Crystal	Case	Method	Mean lateral stress (at the highest normal stress, tension positive) [GPa]	Shear stress on the boundary plane (at the highest normal stress) [GPa]
H at an interstitial site in the Σ3(111)[1-10] symmetric tilt grain boundary of bcc Mo	one H atom per 0.17 nm² of GB area, tension normal to the GB at 0 K, lateral lattice parameters fixed, 30-site bicrystal, minimum width 4.5 Å, GB spacing 14 Å	r2SCAN	21.2	0.0